* orthorhombic W3Sc2O12, Zr atom occupying a Sc lattice site: r2SCAN with HSE06 band edges (remark: further charges may be stable) emission linewidth at 300 K for hole capture by the 0 charge state 0.47 eV